{"compound": "In5O18Sc3Sn2Zn2 (01-12) surface", "space_group": "#143", "method": "r2SCAN meta-GGA", "surface energy [J/m2]": 1.36}
{"compound": "KO2Sc", "space_group": "#166", "method": "r2SCAN+rVV10", "shear modulus [GPa]": 72, "Young's modulus [GPa]": 178}
{"compound": "AlBaGaSe4", "space_group": "#23", "method": "the study of doping limits (r2SCAN, against HSE06's band edges)", "p-type doping limit above the valence-band top [eV]": 0.64, "n-type doping limit below the conduction-band bottom [eV]": 0.44}
{"compound": "K2CuGaAs2", "space_group": "P42/m", "method": "r2SCAN+rVV10", "shear modulus [GPa]": 11, "Young's modulus [GPa]": 28}
{"compound": "Zr4W3Re5", "space_group": "Pm", "system": "(12-1) surface", "method": "r2SCAN meta-GGA", "surface energy [J/m2]": 3.04}
{"compound": "Fe4MgO20Sr8W", "space_group": "#85", "method": "r2SCAN+U", "remark": "the crystal is unstable", "energy to give off O2 [eV per molecule]": 0.04}
{"compound": "yttrium nickelate", "space_group": "#148", "method": "r2SCAN+U", "volume [Å³/atom]": 10.5}
{"compound": "NiTa (1 1 1) surface", "space_group": "#63", "system": "spin polarisation off", "method": "r2SCAN meta-GGA", "work function [eV]": 4.53}
{"compound": "BiF3In2O3", "space_group": "#14", "method": "r2SCAN+rVV10", "energy of formation [eV/atom]": -2.22}
{"compound": "N4WY2 (1 1 2) surface", "space_group": "#62", "method": "r2SCAN meta-GGA", "surface energy [J/m2]": 1.58}
{"compound": "Zr2Ge", "space_group": "I4/mcm", "system": "(112) surface", "method": "r2SCAN meta-GGA", "work function [eV]": 3.46}
{"compound": "RhTiZn (11-20) surface", "space_group": "#164", "method": "RPA, on RPBE's structures", "adsorption energy of CO in the RPA [eV]": -1.63}